First-principles data

| Crystal | System | Method | Remark | Solute segregation energy with respect to the most stable solute site in bulk Mo (negative for attraction) [eV] |
|---|---|---|---|---|
| interstitial C at the asymmetric 48.9° grain boundary (1 -4 0)/(-10 -2 7) (Σ51) in bcc Mo | site ranked 117 of 123 from the most stable by a learned potential, 0.81 solute atoms per nm² | DFT-r2SCAN | not checked against measurements | -0.07 |